* ordered Ge1.5Si0.5C3 (space group R3m): r2SCAN+rVV10 formation energy per atom 0.81 eV per atom
* Zn2CdPb4STe6 (space group Cm): PET-MAD-S 1.6 (machine-learned potential) atomic volume 33.4 Å³ per atom
* Ag12In3Sn (space group P4/mmm): vdW-DF atomic volume 20.8 Å³ per atom
* MgNiGaO4 (space group Imma), +1% biaxial strain parallel to (100), zero out-of-plane strain: DFT (r2SCAN) net magnetic moment μ 0.14 μB per atom